Within rev-vdW-DF2, an ordered monolayer of the phosphonic acid C11H25O4P (R-PO(OH)2 → RPO3H* + ½ H2, R = 11-hydroxyundecyl) on bare (100)-oriented TiN surface (4.48 molecules per square nanometre, with 2 in the computational cell) (remark: not checked against measurements) is found to have a reaction energy per molecule (from the uncoated surface and the gas, negative if favourable) of -4.02 eV, a reaction energy per area (from the uncoated surface and the gas, negative if favourable) of -18.0 eV/nm² and a work function of the uncoated surface of 3.19 eV.

An ordered monolayer of the alkyne C6H10 (Ge-H* + R-C≡CH → Ge-CH=CHR*, R = butyl) on (111) face of Ge with one Ge–H bond per top-layer atom (3.61 molecules per square nanometre, with 1 in the computational cell) was studied in BEEF-vdW on rev-vdW-DF2 geometries (remark: not checked against measurements), where its reaction energy per molecule (from the uncoated surface and the gas, negative if favourable) equals -1.94 eV.

Within BEEF-vdW on rev-vdW-DF2 geometries, an ordered monolayer of the carboxylic acid C5H10O2 (R-COOH → RCOO* + H*, R = butyl, H* on a surface anion) on uncovered (110) surface of SnO2 with the rutile structure (3.11 molecules per square nanometre, with 2 in the computational cell) (remark: not checked against measurements; sensitive to the slab's thickness) is found to have a reaction energy per molecule (from the uncoated surface and the gas, negative if favourable) of -2.27 eV.

An ordered monolayer of the carboxylic acid C19H38O2 (R-COOH → RCOO* + ½ H2, R = octadecyl) on adsorbate-free Pt(111) surface (5 molecules per square nanometre, with 1 in the computational cell) was studied in rev-vdW-DF2 (remark: not checked against measurements), where its reaction energy per molecule (from the uncoated surface and the gas, negative if favourable) equals -1.64 eV, its reaction energy per area (from the uncoated surface and the gas, negative if favourable) equals -8.2 eV/nm² and its work function of the uncoated surface equals 5.99 eV.

Within BEEF-vdW on rev-vdW-DF2 geometries, an ordered monolayer of the alkyne C8H6 (R-C≡CH → RCC* + ½ H2, R = phenyl) on bare Co(0001) (3.81 molecules per nm², 2 per cell) (remark: not checked against measurements) is found to have a reaction energy per molecule (from the uncoated surface and the gas, negative if favourable) of -1.60 eV and a work function of the uncoated surface of 5.14 eV.

An ordered monolayer of the phosphonic acid C18H39O3P (R-PO(OH)2 → RPO3H* + ½ H2, R = octadecyl) on adsorbate-free Pd(111) surface (4.36 molecules per square nanometre, with 2 in the computational cell) was studied in BEEF-vdW on rev-vdW-DF2 geometries (remark: not checked against measurements; r2SCAN+rVV10's magnetism here may be an artefact; without spin, though the layer may be magnetic), where its reaction energy per molecule (from the uncoated surface and the gas, negative if favourable) equals -1.45 eV.

An ordered monolayer of the phosphonic acid C8H19O3P (R-PO(OH)2 → RPO3H* + ½ H2, R = octyl) on adsorbate-free Al(111) surface (3.63 molecules per square nanometre, with 1 in the computational cell) was studied in optB88-vdW on rev-vdW-DF2 geometries (remark: not checked against measurements; a thicker slab binds a little more weakly), where its reaction energy per molecule (from the uncoated surface and the gas, negative if favourable) equals -3.53 eV.

An ordered monolayer of the phosphonic acid C7H9O3P (R-PO(OH)2 → RPO3H* + ½ H2, R = benzyl) on adsorbate-free Au(111) surface (3.43 molecules per square nanometre, with 1 in the computational cell) was studied in BEEF-vdW on rev-vdW-DF2 geometries (remark: not checked against measurements; without the herringbone reconstruction), where its reaction energy per molecule (from the uncoated surface and the gas, negative if favourable) equals -0.27 eV and its work function of the uncoated surface equals 5.35 eV.

An ordered monolayer of the carboxylic acid C12H25NO2 (R-COOH → RCOO* + ½ H2, R = 11-aminoundecyl) on bare (110)-oriented RuAl surface (3.19 molecules per square nanometre, with 2 in the computational cell) was studied in BEEF-vdW on rev-vdW-DF2 geometries (remark: not checked against measurements; r2SCAN+rVV10's magnetism here may be an artefact), where its reaction energy per molecule (from the uncoated surface and the gas, negative if favourable) equals -1.74 eV and its work function of the uncoated surface equals 4.91 eV.

An ordered monolayer of the thiol C7H8S (R-SH → RS* + H*, R = benzyl, H* on a surface anion) on clean TiO2 anatase (101) (2.58 molecules per square nanometre, with 1 in the computational cell) was studied in BEEF-vdW on rev-vdW-DF2 geometries (remark: not checked against measurements; protons moved, so the layer isn't quite the equation's product), where its reaction energy per molecule (from the uncoated surface and the gas, negative if favourable) equals -0.84 eV.

An ordered monolayer of the thiol C12H26S (R-SH → RS* + H*, R = dodecyl, H* on a surface anion) on bare (110)-oriented RuO2 surface (3.4 molecules per square nanometre, with 2 in the computational cell) was studied in optB88-vdW on rev-vdW-DF2 geometries (remark: not checked against measurements; r2SCAN+rVV10's magnetism here may be an artefact; without spin, though the layer may be magnetic), where its reaction energy per molecule (from the uncoated surface and the gas, negative if favourable) equals -3.41 eV.

Within BEEF-vdW on rev-vdW-DF2 geometries, an ordered monolayer of the carboxylic acid C12H24O2 (R-COOH → RCOO* + ½ H2, R = undecyl) on adsorbate-free Rh(111) surface (4.6 molecules per square nanometre, with 2 in the computational cell) (remark: not checked against measurements) is found to have a reaction energy per molecule (from the uncoated surface and the gas, negative if favourable) of -1.21 eV and a work function of the uncoated surface of 5.36 eV.

Within rev-vdW-DF2, an ordered monolayer of the thiol C8H18S (R-SH → RS* + ½ H2, R = octyl) on bare TiC(100) (3.57 molecules per nm², 1 per cell) (remark: not checked against measurements) is found to have a reaction energy per molecule (from the uncoated surface and the gas, negative if favourable) of -1.53 eV, a reaction energy per area (from the uncoated surface and the gas, negative if favourable) of -5.5 eV/nm² and a work function of the uncoated surface of 4.68 eV.

Within optB88-vdW on rev-vdW-DF2 geometries, an ordered monolayer of the amine C18H39N (R-NH2 → RNH2*, R = octadecyl) on bare wurtzite ZnO(10-10) (4.47 molecules per nm², 3 per cell) (remark: not checked against measurements) is found to have a reaction energy per molecule (from the uncoated surface and the gas, negative if favourable) of -3.43 eV.

Within optB88-vdW on rev-vdW-DF2 geometries, an ordered monolayer of the alkyne C10H18 (R-C≡CH → RCC* + ½ H2, R = octyl) on bare Ag(111) (4.63 molecules per nm², 1 per cell) (remark: not checked against measurements) is found to have a reaction energy per molecule (from the uncoated surface and the gas, negative if favourable) of -0.94 eV.

An ordered monolayer of the carboxylic acid C9H18O2 (R-COOH → RCOO* + ½ H2, R = octyl) on bare β-Mo2N(001) (5.54 molecules per nm², 1 per cell) was studied in BEEF-vdW on rev-vdW-DF2 geometries (remark: not checked against measurements; r2SCAN+rVV10's magnetism here may be an artefact; the uncoated surface has a lower, rebuilt form), where its reaction energy per molecule (from the uncoated surface and the gas, negative if favourable) equals -2.46 eV.

An ordered monolayer of the phosphonic acid C4H11O3P (R-PO(OH)2 → RPO3H* + H*, R = butyl, H* on a surface anion) on bare β-Ga2O3(010) (4.37 molecules per nm², 3 per cell) was studied in r2SCAN+rVV10 on rev-vdW-DF2 geometries (remark: not checked against measurements; the uncoated surface has a lower, rebuilt form; protons moved, so the layer isn't quite the equation's product), where its reaction energy per molecule (from the uncoated surface and the gas, negative if favourable) equals -3.89 eV.

Within BEEF-vdW on rev-vdW-DF2 geometries, an ordered monolayer of the aminosilane C10H17NSi (O-H* + R-SiMe2(NMe2) → O-SiMe2R* + HNMe2, R = phenyl) on hydroxylated (001) surface of monoclinic HfO2, with 7.6 bridging OH per square nanometre (2.53 molecules per square nanometre, with 2 in the computational cell) (remark: not checked against measurements) is found to have a reaction energy per molecule (from the uncoated surface and the gas, negative if favourable) of -0.59 eV.

Within r2SCAN+rVV10 on rev-vdW-DF2 geometries, an ordered monolayer of the sulfonic acid C12H26O3S (R-SO3H → RSO3* + H*, R = dodecyl, H* on a surface anion) on bare MgO(100) (4.55 molecules per nm², 2 per cell) (remark: not checked against measurements) is found to have a reaction energy per molecule (from the uncoated surface and the gas, negative if favourable) of -3.21 eV.

Within rev-vdW-DF2, an ordered monolayer of the alkyne C6H10 (R-C≡CH → RCC* + ½ H2, R = butyl) on bare Ta(110) (5.21 molecules per nm², 2 per cell) (remark: not checked against measurements) is found to have a reaction energy per molecule (from the uncoated surface and the gas, negative if favourable) of -4.02 eV, a reaction energy per area (from the uncoated surface and the gas, negative if favourable) of -21.0 eV/nm² and a work function of the uncoated surface of 5.00 eV.

An ordered monolayer of the phosphonic acid C7H9O3P (R-PO(OH)2 → RPO3H* + ½ H2, R = benzyl) on bare (110)-oriented NiAl surface (4.33 molecules per square nanometre, with 2 in the computational cell) was studied in optB88-vdW on rev-vdW-DF2 geometries (remark: not checked against measurements), where its reaction energy per molecule (from the uncoated surface and the gas, negative if favourable) equals -2.98 eV.

Within rev-vdW-DF2, an ordered monolayer of the carboxylic acid C13H26O2 (R-COOH → RCOO* + H*, R = dodecyl, H* on a surface anion) on α-Al2O3 (surface orientation (1-102), no adsorbates) (2.74 molecules per square nanometre, with 2 in the computational cell) (remark: not checked against measurements) is found to have a reaction energy per molecule (from the uncoated surface and the gas, negative if favourable) of -3.79 eV and a reaction energy per area (from the uncoated surface and the gas, negative if favourable) of -10.4 eV/nm².

Within optB88-vdW on rev-vdW-DF2 geometries, an ordered monolayer of the thiol C10H5F17S (R-SH → RS* + H*, R = 1H,1H,2H,2H-perfluorodecyl, H* on a surface anion) on bare (10-10)-oriented AlN surface (2.16 molecules per square nanometre, with 1 in the computational cell) (remark: not checked against measurements) is found to have a reaction energy per molecule (from the uncoated surface and the gas, negative if favourable) of -4.31 eV.

Within optB88-vdW on rev-vdW-DF2 geometries, an ordered monolayer of the sulfonic acid C6H6O3S (R-SO3H → RSO3* + ½ H2, R = phenyl) on adsorbate-free Ru(0001) surface (3.17 molecules per square nanometre, with 1 in the computational cell) (remark: not checked against measurements) is found to have a reaction energy per molecule (from the uncoated surface and the gas, negative if favourable) of -2.14 eV.

Within BEEF-vdW on rev-vdW-DF2 geometries, an ordered monolayer of the phosphonic acid C12H27O3P (R-PO(OH)2 → RPO3H* + H*, R = dodecyl, H* on a surface anion) on bare tetragonal SrTiO3(001), SrO-ended (4.95 molecules per square nanometre, with 3 in the computational cell) (remark: not checked against measurements) is found to have a reaction energy per molecule (from the uncoated surface and the gas, negative if favourable) of -3.05 eV.

An ordered monolayer of the carboxylic acid C9H18O2 (R-COOH → RCOO* + ½ H2, R = octyl) on adsorbate-free Ni(111) surface (4.81 molecules per square nanometre, with 1 in the computational cell) was studied in rev-vdW-DF2 (remark: not checked against measurements), where its reaction energy per molecule (from the uncoated surface and the gas, negative if favourable) equals -1.47 eV, its reaction energy per area (from the uncoated surface and the gas, negative if favourable) equals -7.1 eV/nm² and its work function of the uncoated surface equals 5.36 eV.

An ordered monolayer of the carboxylic acid C11H5F17O2 (R-COOH → RCOO* + ½ H2, R = 1H,1H,2H,2H-perfluorodecyl) on bare CoSi2(111), ending in a Si-Co-Si trilayer (2.34 molecules per nm², 2 per cell) was studied in r2SCAN+rVV10 on rev-vdW-DF2 geometries (remark: not checked against measurements), where its reaction energy per molecule (from the uncoated surface and the gas, negative if favourable) equals -1.96 eV and its work function of the uncoated surface equals 5.34 eV.

Within r2SCAN+rVV10 on rev-vdW-DF2 geometries, an ordered monolayer of the phosphonic acid C7H9O3P (R-PO(OH)2 → RPO3H* + ½ H2, R = benzyl) on adsorbate-free Ir(111) surface (4.49 molecules per square nanometre, with 2 in the computational cell) (remark: not checked against measurements; a thicker slab probably binds a little more strongly) is found to have a reaction energy per molecule (from the uncoated surface and the gas, negative if favourable) of -1.79 eV.

An ordered monolayer of the thiol C8H18S (R-SH → RS* + ½ H2, R = octyl) on bare WC(0001), ending in W (3.9 molecules per square nanometre, with 2 in the computational cell) was studied in optB88-vdW on rev-vdW-DF2 geometries (remark: not checked against measurements), where its reaction energy per molecule (from the uncoated surface and the gas, negative if favourable) equals -3.33 eV.

Within r2SCAN+rVV10 on rev-vdW-DF2 geometries, an ordered monolayer of the amine C6H7N (R-NH2 → RNH2*, R = phenyl) on bare W2N(001) crystallizing in the tetragonal β-Mo2N type (3.64 molecules per square nanometre, with 2 in the computational cell) (remark: not checked against measurements; the uncoated surface has a lower, rebuilt form; a ring has leant over, and binds through its carbons) is found to have a reaction energy per molecule (from the uncoated surface and the gas, negative if favourable) of -2.35 eV.

An ordered monolayer of the phosphonic acid C10H6F17O3P (R-PO(OH)2 → RPO3H* + H*, R = 1H,1H,2H,2H-perfluorodecyl, H* on a surface anion) on bare GaN(10-10) (2.03 molecules per nm², 1 per cell) was studied in rev-vdW-DF2 (remark: not checked against measurements; protons moved, so the layer isn't quite the equation's product), where its reaction energy per molecule (from the uncoated surface and the gas, negative if favourable) equals -5.80 eV and its reaction energy per area (from the uncoated surface and the gas, negative if favourable) equals -11.8 eV/nm².

Within BEEF-vdW on rev-vdW-DF2 geometries, an ordered monolayer of the thiol C6H6S (R-SH → RS* + ½ H2, R = phenyl) on bare ZrN(100) (4.77 molecules per nm², 2 per cell) (remark: not checked against measurements) is found to have a reaction energy per molecule (from the uncoated surface and the gas, negative if favourable) of -1.62 eV and a work function of the uncoated surface of 2.73 eV.